First-principles data

According to DFT-PBEsol, diffusion of the pair of substitutional Cl and a vacancy on N sites along the Σ3 (111)[1-10] symmetric tilt grain boundary in rock-salt TiN (remark: not checked against measurements) has a segregation energy relative to the same defect in bulk TiN (negative = favourable) of -0.47 eV. According to optB88-vdW//rev-vdW-DF2, the reaction Al(CH3CH(CH2)CH3)2(N(CH3)2)* → Al(CH3CH(CH2)CH3)(N(CH3)2)* + CH3CH(CH2)CH3* on Al-terminated D023-ZrAl3(110) (remark: the same calculation in rev-vdW-DF2 missed its lab check; no saddle was found on the path) has a maximum energy along the proposed reaction path, relative to the adsorbed reactant of 0.18 eV and an energy of the highest point on the proposed path relative to the gas-phase reactant of -1.95 eV. At the DFT (LDA) level, Mg and Sn co-doped wurtzite GaN (16.7% and 16.7% of cation sites, respectively) (stress-free, one quasi-random Ga32Mg8Sn8N48 cell, single domain) (remark: not checked against measurements) shows a 33 component of the piezoelectric stress tensor e of 1.13 C/m2, a 31 component of the piezoelectric stress tensor e of -0.54 C/m2, a 15 component of the piezoelectric stress tensor e of -0.37 C/m2 and a piezoelectric modulus e$_{31}$,f of a laterally clamped film of -0.89 C/m2. According to DFT-r2SCAN, the complex formed by a nitrogen-on-boron antisite defect and hydrogen in an interstitial position in h-BN (space group P6$_3$/mmc, hexagonal) (at the measured lattice, charge 0, Cs symmetry, local vibrational mode: the only one, mainly a stretch of N-H) has an anharmonic fundamental wavenumber without mode coupling of 3472 cm⁻¹, a ν$_{anh}$(0→2) of 6803 cm⁻¹, an anharmonic fundamental frequency with H replaced by D of 2567 cm⁻¹, a ν(H)/ν(D) (anharmonic) of 1.352 and a (ν$_{anh}$ − ν$_{harm}$)/ν$_{harm}$ of -3.8 %. At the DFT-r2SCAN level, a Ga atom (bonded to 5 O; 2.94 Å from the defect) at an O vacancy with one H 2.3 Å away (charge -1; as H on metal; the missing O was bonded to 2 In and 1 Zn; the metals nearest to the vacant site are In at 1.6 Å, In at 1.8 Å, Zn at 2.3 Å, Zn at 2.8 Å and Zn at 3.3 Å) in amorphous In-Ga-Zn oxide (In:Ga:Zn = 2:1:2) (remark: such values missed their lab check; a learned potential made the glass; metals trap two of the electrons, and in HSE06 such forms are almost never as stable as charge +1) shows a gallium-71 quadrupolar coupling C_Q of -20.2 MHz and an EFG asymmetry parameter η of 0.55. At the rev-vdW-DF2 level, CHCF$_2$ on Rh(100) (remark: this method missed its lab check) shows a reaction energy to form it from the gases CH$_4$, HF and H$_2$ of 2.82 eV. According to optB88-vdW//rev-vdW-DF2, the reaction Si3H8* → SiH3SiHSiH3* + H* on Si-terminated tetragonal MoSi2(112) precovered with 3.6 (Cp) per nm² (1.65 nm² cell) (remark: the same calculation in rev-vdW-DF2 missed its lab check on clean surfaces' barriers; the barrier may be too high, as the path starts above the reactants' lowest state; the layer rearranges into a higher form than its reference, and a lower one may exist; the search may have missed a lower arrangement of the layer) has an E$_a$ from the adsorbed reactant of 1.40 eV and an E$_{TS}$ relative to the gas-phase reactant of 0.83 eV. At the r2SCAN+rVV10 level, the etch step *PH2 + *PH → *P + PH3(g) (PH3 forming from PH2 and a neighbouring PH; once the site has reacted with 3 HF) on bare GaP(110) (1.25 nm² cell) (remark: not checked against measurements; the initial surface may have a lower form; the product's form varies between like surfaces) shows a ΔE$_r$ (final state: separated products) of 1.87 eV and a reaction energy to the pre-desorption adsorbed state of 0.45 eV. At the DFT-r2SCAN level, the complex formed by a substitutional platinum atom and a substitutional antimony atom in diamond cubic Si (net spin 1 μB at charge 0 and 0 μB at charge -1) (remark: the spin is unsure; this method missed its lab check) shows a trap level E$_t$ − E$_v$ (0/-) of 0.73 eV and a trap depth E$_c$ − E$_t$ (0/-) of 0.04 eV. According to DFT-r2SCAN, an added carbon atom in amorphous Ru$_{70}$Ta$_{30}$ (in one cell, at the most stable site, with nearby atoms Ru 2.07, Ru 2.09, Ru 2.14, Ru 2.19, Ta 2.31, Ta 2.35, Ta 2.43 Å away) (remark: a learned potential made the glass) has a Bader atomic charge q(C) of -1.19 e, a C partial volume (approx.) of 5.9 Å3 and a largest displacement of any host atom (here Ru) of 0.71 Å. According to DFT-r2SCAN, a Zn atom (bonded to 4 O; 2.14 Å from the defect) at an O vacancy holding one H (charge +1; as H on metal; the missing O was bonded to 1 Ga and 2 Zn; nearest metals Ga at 1.8 Å, Zn at 1.9 Å, Zn at 2.1 Å, Zn at 2.9 Å and Ga at 3.3 Å) in a-In–Ga–Zn–O with cation ratio In:Ga:Zn = 2:1:3 (remark: not checked against measurements; a learned potential made the glass; without the cell's charged background, about 0.2 eV higher per unit of positive charge; with the core hole its sign may differ) has an initial-state contribution to the Zn 1s binding energy shift from the average over Zn atoms in the defect-free film of 0.33 eV and a Zn 1s BE shift (initial state only, same atom, defective minus pristine) of 0.53 eV. At the optB86b-vdW on r2SCAN geometries level, substitutional sodium on the niobium site in NbSi$_2$ (space group P6$_2$22, hexagonal) (rich limits set by the pure elements or spontaneous vacancies, ignoring other compounds) (remark: not checked against measurements) shows a defect formation energy of dissolved Na, Nb-rich chemical potentials, bulk Na reference of 3.91 eV and a defect formation energy of dissolved Na, Si-rich chemical potentials, bulk Na reference of 2.32 eV. According to ωB97M-V/SMD//B3LYP-D4, the second activated complex formed when an aqueous OH⁻ ion cleaves the aluminum–arsenic bond of the AlAs model compound AlCl₂(H₂O)-AsH₂ (3 further explicit waters, etchant at 1 mol/L, hydrolysis; at this point: H transfer) has an intrinsic atomic orbital (IAO) charge on the Al center of 1.25 e and an IAO partial charge of the leaving arsenic atom of -0.50 e. According to DFT-r2SCAN, vacancy-mediated migration of zirconium in RuAl (space group Pm-3m, cubic) (on Al's site, paired with a vacancy of Al) (remark: this method missed its lab check; a structure wasn't relaxed in its final electronic state; an upper bound; the vacancy wasn't relaxed in its final electronic state) has an activation energy of diffusion at a fixed vacancy concentration of 3.30 eV. At the DFT-r2SCAN level, F trapped at a vacancy of Zr in ZrB$_2$ (space group P6/mmm, hexagonal) (F next to 1 B, including the vacancy's formation, F taken from HF with release of H2, removed Zr referred to the pure element) (remark: not checked against measurements) shows a solution energy E$_{sol}$ excluding zero-point energy of 7.62 eV and a ZPE-corrected solution energy of 7.57 eV. According to r2SCAN+rVV10, a single Mn adatom on Au(111) (remark: this method missed its lab check on metal adatoms) has an energy change on adsorbing an isolated atom on the surface (negative if bound) of -2.815 eV.